[DFT (PBEsol)] orthorhombic Mn2PtNi5 [Cmmm, orthorhombic]: theoretical bandgap energy = 0.0 eV